Computed values

With r²SCAN, we obtain for wurtzite GaN alloyed with Zn and Si at 12.5% and 12.5% of the cation sites, respectively (stress-free, one quasi-random Ga36Zn6Si6N48 cell) (remark: not checked against measurements) an ε_⊥^S (static, E ⊥ c) of 10.01 and a static dielectric constant along c at fixed strain of 11.08. With r2SCAN+rVV10, we obtain for a free-standing (112) film of 8 cation layers cut from tetragonal (P42/nmc) ZrO2 (indexed on a 3.6 × 3.6 × 5.2 Å cell, with 1 × (O replaced by 2 Cl) on each face per 37 Å² cell) (remark: not checked against measurements; it may have no barrier to the lower form; only metastable) a ⟨q_Bader⟩ of cations in cation layer 1 (surface layer = 1, average of both faces) of 2.61 e, a ⟨q_Bader⟩ of cations in cation layer 2 (surface layer = 1, average of both faces) of 2.67 e, a ⟨q_Bader⟩ of cations in cation layer 3 (surface layer = 1, average of both faces) of 2.69 e and a ⟨q_Bader⟩ of cations in cation layer 4 (surface layer = 1, average of both faces) of 2.69 e. With r²SCAN, we obtain for an In atom (bonded to 5 O; 2.80 Å from the defect) at interstitial H (charge -1; as a hydroxyl; nearest metals Ga at 2.4 Å, In at 2.7 Å, In at 2.8 Å, In at 2.8 Å and In at 3.2 Å) in amorphous oxide of In and Ga in the atomic ratio 2:1 (remark: such values missed their lab check, which had only other elements; a learned potential made the glass; it may ionize in a larger cell; metals trap two of the electrons, and in HSE06 such forms are almost never as stable as charge +1) a ¹¹⁵In quadrupole coupling C_Q (eQV_zz/h) of -126 MHz and an asymmetry parameter η of the electric field gradient tensor of 0.55. Calculations on the gas-phase dissociative ionization e⁻ + TiCl(OEt) → Ti(OEt)⁺ + Cl + 2 e⁻ with ωB97M-V//ωB97X-D3(BJ) (remark: not checked against measurements) yield a thermochemical reaction threshold ΔE(0 K) of 11.26 eV. Calculations on the Σ13 (31-40)[0001] symmetric tilt grain boundary in hcp Hf with r²SCAN (remark: not checked against measurements; the work of separation may be too high; may not be converged; the cut leaves faces that lie above the crystal's plain ones; may depend on the cell's size; the boundary is a wide layer) yield a work of separation into two free surfaces of 3.51 J m-2. Calculations on the reaction O-H* + MgCp2 → O-Mg(C5H5)* + CpH (first ligand exchange) on hydroxylated MgO(111) bearing 13.1 bridging OH groups per nm² (0.91 nm² cell) with RPBE//r2SCAN+rVV10 (remark: r2SCAN+rVV10 missed its lab check on barriers; a higher saddle may lie on the way; crowded by its periodic images) yield an activation energy with respect to the adsorbed reactant of 0.77 eV, a TS energy vs. separated reactants of 1.00 eV, an E_b,rev referenced to the adsorbed products of 1.12 eV and a ΔE‡_overall, largest rise from any state to a subsequent one, desorption step included of 1.00 eV. Calculations on the initial uptake of tricarbonyl(trimethylenemethane)ruthenium after the inhibitor butanethiol (100 Pa; a full layer wherever it stays) on natively oxidized Cu (modeled by Cu2O(100), 5.6 μ-OH/nm²) vs amorphous SiO2 (4.1 OH/nm²) (precursor at 10 Pa) with transition-state theory on HSE06-D3(BJ)//r2SCAN+rVV10 (no better than guessing on published processes) (remark: r2SCAN+rVV10 missed its lab check on sticking probabilities; first steps on ideal surfaces, not a film's selectivity; one patch of a glass that a learned potential made; the limits are for a further step that takes 1 s or no time; the reference surface relaxed to a lower form; the slab has a lower form; this approach missed its lab check on selectivity; uptake on oxidised Cu may be too low) yield a lower bound on log10 of the oxidized Cu:SiO2 uptake-rate ratio at 250 °C of -55.9, a lower bound on log10 of the oxidized Cu:SiO2 uptake-rate ratio at 350 °C of -46.8, an upper limit of lg(R_Cu,ox/R_SiO2) at T = 250 °C of -53.6 and an upper limit of lg(R_Cu,ox/R_SiO2) at T = 350 °C of -42.8. With r2SCAN+rVV10, we obtain for the etch step (*O)3SiCl + H2O(g) → (*O)3Si(OH) + HCl(g) (H2O replacing Cl) on α-cristobalite SiO2(101) surface with 4.9 single silanols/nm² (1.63 nm² cell) (remark: this method missed its lab check on barriers; a higher saddle may lie on the way) a reaction barrier measured from the adsorbed initial state of 1.03 eV, an E_TS (relative to separated reactants) of 0.28 eV and a reverse activation barrier with respect to the adsorbed final state of 0.93 eV.